First-principles data

According to rev-vdW-DF2, Ru substituting for one Sc atom in the outermost atomic layer of Sc-terminated ScSi(010) (axes c < a < b) has a height of the ruthenium atom over the uppermost atoms of the pristine surface of -0.53 Å, a Ru offset from the lattice site of 0.53 Å, a shortest Ru–Si distance of 2.53 Å, a shortest Ru–Sc distance of 2.83 Å, a Bader charge on Ru of -0.67 e and a greatest distance moved by a host atom of 0.11 Å.